DFT results

| crystal | space group | case | method | remark | result |
|---|---|---|---|---|---|
| wurtzite GaN | P63mc | Na on Ga's site, charge +1, spin 3/2, about C3v symmetry, nucleus: Ga with 4 N at 1.93 to 1.94 Å, 1.94 Å from the atom with the most spin, mean of 6 alike | hybrid DFT (HSE06) | - | ⁶⁹Ga quadrupole coupling constant 14.0 MHz; EFG asymmetry parameter η 0.35; atomic spin population (Voronoi partitioning) -0.007 electrons; integrated s spin density inside the atomic PAW sphere -0.006 electrons; PAW-sphere p spin population of the atom -0.011 electrons; atomic d spin population ρd (PAW sphere) 0.009 electrons |
| beta-Ga2O3 | C2/m | F on O's site next to N on O's site, charge +1, spin 1/2, on the O site with 3 Ga at a mean 1.91 Å and the O site with 3 Ga at a mean 1.87 Å, about C1 symmetry, nucleus: Ga with 3 O at 1.83 to 1.86 Å and 1 N at 1.89 Å, 1.89 Å from the atom with the most spin | PBEsol on HSE06 geometries | - | ⁶⁹Ga quadrupole coupling constant 14.7 MHz; atomic spin population (Voronoi partitioning) 0.001 electrons |
| IGZO (InGaZnO4) | P2/m, monoclinic | N_O-N_O associate, Ga and Zn ordered in rows, charge +3, spin 1/2, on the O site with 2 Ga and 2 Zn at a mean 1.99 Å and the O site with 1 Ga and 3 In at a mean 2.15 Å, about Cs symmetry, nucleus: Ga with 3 O at 1.80 to 1.83 Å and 1 N at 1.98 Å, 2.47 Å from the atom with the most spin | DD-PBE0 on HSE06 geometries | the sign means little, as η is near 1 | ⁶⁹Ga quadrupole coupling constant 42.6 MHz |